DFT results

Calculations on trigonal ordered Cd₀.₅Zn₀.₅Se (P3m1) with PBE+D3(BJ) yield a volume of 25.4 Å³/atom.